Calculated properties

* Ba2AgO2F [R-3m]: r2SCAN mean Bader basin volume V_Bader of Ag 31.6 Å3, mean Bader basin volume V_Bader of Ba 26.5 Å3, mean Bader basin volume V_Bader of O 17.0 Å3, mean Bader basin volume V_Bader of F 16.8 Å3
* C12H10Br2N2 [P21/c]: r2SCAN+rVV10 mean Bader basin volume V_Bader of C 9.9 Å3, mean Bader basin volume V_Bader of H 6.1 Å3, mean Bader basin volume V_Bader of N 15.9 Å3, mean Bader basin volume V_Bader of Br 34.1 Å3